Simulation summary

the reaction of the HF2⁻ anion with HfF3–OHf(OH)3 (model compound for HfO2) that cleaves the Hf–O linkage in water (explicit solvation by 3 further H2O, 1 mol dm⁻³ etchant, mechanism in which the metal first coordinates the new ligand) was studied in LC-ωPBE-D3(BJ)/SMD//B3LYP-D4 (remark: this method missed its lab check; the metal has fewer neighbors than in many solids, so may react far more easily than its film; the metal may hold too few waters; ωB97M-V's barriers on metals are below measured ones; forms with a further bridge, which can be much lower, were left out), where its Gibbs free energy barrier at 25 °C (largest rise from the reactants or any preceding minimum) equals 60.1 kJ/mol and its log10 k (Eyring, per bond, k in s⁻¹, 25 °C, 1 M etchant) equals 2.3.
An O atom (bonded to 1 In and 2 Ga; 1.65 Å from the defect) at an O vacancy (charge +2; the missing O was bonded to 3 Ga; nearest metals Ga at 1.6 Å, Ga at 2.0 Å, Ga at 2.1 Å, In at 2.9 Å and Ga at 3.6 Å) in amorphous In-Ga-O with In:Ga = 1:5 was studied in HSE06 on r2SCAN geometries (remark: such values missed their lab check; a learned potential made the glass), where its ¹⁷O quadrupolar coupling constant C_Q equals 5.88 MHz.
Substitutional selenium on the oxygen site (Se_{O}) in rhombohedral FOY (space group R-3m) was studied in DD-RSH-CAM, where its shortest Se–O bond length, q = +6 equals 1.67 angstrom, its distance of the Se atom from the lattice site, charge +6 equals 2.22 angstrom, its shortest Se–O bond length, q = +2 equals 1.80 angstrom, its distance of the Se atom from the lattice site, charge +2 equals 0.43 angstrom, its shortest Se–Y bond length, q = 0 equals 2.57 angstrom and its distance of the Se atom from the lattice site, charge 0 equals 0.45 angstrom.
The reaction H(g) + F* → HF(g) (abstraction by a radical) at a surface Si atom on 3C-SiC(001)-2×1 with the rest of the surface covered by H (neighbouring Si site occupied by H, cell area 1.52 nm²) was studied in r2SCAN+rVV10, where its zero-point vibrational energy (ZPVE) correction to the reaction energy between separated reactants and separated products equals 0.17 eV.
The fluorine–fluorine complex (F_{i}–F_{O}) in monoclinic O2Zr (space group P2_1/c) (charge +1, spin 1/2, on the O site with 3 Zr at a mean 2.09 Å, about C1 symmetry, nucleus: Zr with 7 O at 2.06 to 2.27 Å, 2.16 Å from the atom with the most spin) was studied in hybrid DFT (HSE06) (remark: the isotropic part lacks core polarization), where its ⁹¹Zr anisotropic hyperfine coupling constant b (A∥ = a + 2b) equals -0.54 MHz.
the cleavage reaction N2H4(a) → 2 NH2(a) on the CH2CHCHCH2-covered Ru(0001) facet (2.0 CH2CHCHCH2 per square nanometre) (simulation cell of 1.02 nm² in the surface plane) was studied in harmonic transition-state theory on optB88-vdW//rev-vdW-DF2 (remark: the same calculation in rev-vdW-DF2 missed its lab check on clean surfaces' barriers; any barrier to entering the layer is left out), where its log10 of the unblocked reaction probability per gas-surface encounter at 300 °C (no blocking by the layer) equals 0.0.
Within optB88-vdW//rev-vdW-DF2, CH3C(O)CHCCH2 adsorbed on the Al/Ru-terminated RuAl(110) surface (remark: the same calculation in rev-vdW-DF2 missed its lab check on binding energies) is found to have a ΔG of adsorption at 200 °C and a pressure of 10 Pa, harmonic adsorbate model of -1.65 eV, a ΔG of adsorption at 300 °C and a pressure of 10 Pa, harmonic adsorbate model of -1.34 eV and a ΔG of adsorption at 400 °C and a pressure of 10 Pa, harmonic adsorbate model of -1.03 eV.
Within harmonic transition-state theory on r2SCAN+rVV10//rev-vdW-DF2, the fragmentation of surface-bound Ir(acac)(CO) into Ir(CO) and acac adsorbates on iridium (100) (acac: acetylacetonate) (remark: the same calculation in rev-vdW-DF2 missed its lab check on barriers; the saddle is mainly another motion than the bond's breaking) is found to have a decadic logarithm of the forward rate coefficient in s⁻¹ at 200 °C of 5.7, a decadic logarithm of the forward rate coefficient in s⁻¹ at 300 °C of 7.1, a decadic logarithm of the forward rate coefficient in s⁻¹ at 400 °C of 8.0 and a log10 of the reverse rate coefficient in s⁻¹ per surface site at 300 °C, for unit coverages of the reacting species of 6.8.
Within RPBE//rev-vdW-DF2, CH3N(CH)CH2 on Pt(111) (remark: the same calculation in rev-vdW-DF2 missed its lab check) is found to have an E_f [CH4(g)/NH3(g)/H2(g) reference] of 3.64 eV.
Within rev-vdW-DF2, NH3 adsorbed on Al-terminated Ni2Al3(10-11) (remark: this method missed its lab check) is found to have an Ead (negative = bound) of -1.12 eV.
Within r2SCAN on r2SCAN+rVV10 geometries, a Cl atom (in ClH2NOV; bonded to V) of the adsorbed product of the step O-VOCl2* + NH3 → O-VOCl(NH2)* + HCl (earlier: VOCl3 binds at O-H and loses Cl as HCl) on silanol-terminated SiO2 (α-cristobalite, (101) face) with 4.9 single ≡Si–OH sites per nm² (surface concentration Γ = 0.61 nm⁻²) (remark: the product may have lower forms) is found to have a Bader charge on Cl in the ground state of -0.51 e, a Bader charge on Cl in the core-hole state, including the charge of the hole of 0.13 e and an increase in the adsorbate's Bader electron population with the core hole (an overestimate of the charge transfer) of 0.18.
Within hybrid DFT (HSE06), the oxygen–hydrogen complex (O_{i}–H_{i}) in monoclinic Ga2O3 (μ_tot(q = +2) = 1 μB, μ_tot(q = +1) = 0 μB) (remark: the pair isn't bound at some charges; the host also self-traps holes; such energies were too low in their lab check) is found to have a vertical hole photoionization energy of the defect in charge state +2 of 2.66 eV.
Within DD-r2SCAN, Ga on Zn's site next to a vacancy of O in wurtzite ZnO (space group P63mc) (net spin 0 μB at charge +3 and 1 μB at charge +2, in a metastable form at charge +3) (remark: one charge is never the lowest (negative U); the pair isn't bound at some charges; such barriers missed their lab check, and real ones can be far lower) is found to have a classical barrier for hole capture at charge state +2 (configuration-coordinate diagram) of 0.01 eV.
Within ωB97X-D3(BJ), the gas-phase protolysis Pt(MeCp)(CH3)3 + HCOOH → Pt(HCOO)(MeCp)(CH3)2 + CH4 is found to have a 298 K reaction entropy at 1 bar of -41.5 J/(mol K).
An O atom (neighbours Ga at 1.85 Å (which has 4 O), Ga at 1.87 Å (4 O), Ga at 1.91 Å (5 O); 2.41 Å from the defect) at an O vacancy (charge +2; the missing O was bonded to 1 In and 3 Ga; nearest metals Ga at 2.1 Å, Ga at 2.2 Å, Ga at 2.3 Å, In at 2.5 Å and Ga at 3.1 Å) in a-InGaZnO (In:Ga:Zn = 1:4:1) (broadening of 1 eV, energy axis shifted so the ZnO peak matches experiment) was studied in r2SCAN with a full core hole (remark: not checked against measurements; a learned potential made the glass; includes a lasting rearrangement of the glass), where its oxygen K-edge photoabsorption cross section at peak 1 of 2 equals 1.14 Mb and its O K-edge XAS intensity at the top of peak 2 of 2 (as a cross section) equals 1.00 Mb.
Within LAK on r2SCAN geometries, a Ga atom (bonded to 4 O at 1.81 to 1.87 Å) (the 2nd highest in coupling of 3 such) in amorphous Ga-Zn-O with Ga:Zn = 1:1 (pristine, quenched model 8) (remark: such values missed their lab check; a learned potential made the glass) is found to have a ⁷¹Ga quadrupole coupling constant (C_Q) of 10.2 MHz.